Calculated properties

When LiCuAl2S4 (I-4) is calculated with r2SCANh, the computed direct gap Eg^dir is 3.46 eV, the ρ is 2.77 g cm⁻³ and the energy above the lowest-energy combination of other phases is 6 meV/atom. We ran r²SCAN on ordered Mg₀.₅Zn₀.₅S (Pna2₁) and found that its volume per atom is 21.1 Å3/atom. Experimentally, GdB2 (P6/mmm) has a density of 7.96 g/cm³ (AlB2 type, calculated from lattice constants). We ran r²SCAN on GdB₂ (P6/mmm) and found that its ρ is 7.96 g cm⁻³, its energy above the lowest-energy combination of other phases is 64 meV/atom, its cohesion energy is 5.99 eV per atom and its electronic density of states at the Fermi level N(EF) is 0.42 per eV per atom. When NaAgSi₂O₃Se₂ (P2) is calculated with r²SCAN, the bulk modulus K is 29 GPa. When Pt₅Te₈ (P3̄m1) is calculated with r2SCAN+rVV10, the magnetic moment is 0.00 Bohr magnetons per atom. We ran PBEsol on AlB2 (P6/mmm) and found that its computed bandgap is 0.00 eV. When Cu7GaAl6O14 (R-3) is calculated with r²SCAN, the volume per atom is 10.0 Å3/atom. When ordered W₀.₅Mo₀.₅O₃ (P2₁/c) is calculated with r2SCAN+U, the E_f is -2.05 eV per atom. We ran r²SCAN on the (11-20) surface of Bi3ScO6 (R-3) and found that its surface energy per unit area is 0.28 J m⁻². When Co8Ru8InAl15 (P4/nmm) is calculated with r²SCAN, the magnetic moment is 0.00 Bohr magnetons per atom. When a (101)-oriented OsIrSiP₇ surface (Pc) is calculated with r²SCAN (remark: may be polar), the surface energy per unit area is 1.45 J m⁻². We ran r²SCAN on AlSiAsO₆ (P4₂nm) and found that its E_f is -2.40 eV per atom. We ran a fit to the RPA's screening (on r2SCAN's bands) on Bi2Be2SiO7 (P-421m) and found that its inverse screening length is 1.37 Å⁻¹. When LiTaW₃Se₂S₆ (P6₃/mmc) is calculated with r²SCAN, the ρ is 7.39 g cm⁻³, the energy above the lowest-energy combination of other phases is -2 meV/atom and the cohesion energy is 5.34 eV per atom. When Y₂In₄O₉ (P6₃cm) (ion: Cu, by: interstitial, directions: 1) is calculated with r2SCAN (on a learned potential's structures, which DFT didn't relax again where its forces were small, with any size correction from that potential's own relaxations), the interstitial Cu migration barrier along the lowest-energy path is 0.91 eV. We ran DD-RSH-CAM with spin-orbit coupling on GeOsSe (Pmn21) and found that its computed minimum direct energy gap less the fundamental gap with the dielectric-dependent range-separated hybrid DD-RSH-CAM is 0.28 eV. We ran r2SCAN, against HSE06's band edges on interstitial H in Li2Cu2SiTe3Se (Cm) and found that its formation energy of interstitial H⁺ with the Fermi level at the valence band maximum is 1.16 eV. When ScZr₂NbN₄ (I4̄m2) is calculated with r²SCAN, the volume per atom is 11.5 Å3/atom. When a (011̄2)-oriented Sc₂Fe₃Co surface (R3̄m) is calculated with r²SCAN, the E_vac − EF is 3.51 eV. We ran r2SCAN+U on NiCr₂O₇ (Pa3̄) and found that its magnetic moment is 0.00 Bohr magnetons per atom. We ran r²SCAN on Co4Ni4IrCu3 (P-3m1) and found that its bulk modulus K is 213 GPa. When ZnReO3F3 (Pmn21) is calculated with r2SCAN+rVV10, the E_f is -2.14 eV per atom. When Ba5Bi2Te2 (P21/c) is calculated with HSE06, the computed direct gap Eg^dir is 1.45 eV and the computed band gap with SOC is 1.13 eV. When NaSrAlH₂F₄ (P3) is calculated with derived from HSE06, and from the study of self-trapping (r2SCAN+rVV10, with the carrier's self-interaction removed), with any spin-orbit correction, the computed Eg (incl. any SOC shift) − STH level depth is 1.70 eV.